Computed values

According to r2SCAN, Mn2Al13 [P-1] has a stiffness coefficient c11 of 165 GPa, a stiffness coefficient c12 of 57.9 GPa, a stiffness coefficient c13 of 41.4 GPa, a stiffness coefficient c22 of 171 GPa, a stiffness coefficient c23 of 40.8 GPa and a stiffness coefficient c33 of 164 GPa.
At the r2SCAN level, NbVB2 [Amm2] shows a stiffness coefficient c44 of 211 GPa, a stiffness coefficient c55 of 204 GPa and a stiffness coefficient c66 of 262 GPa.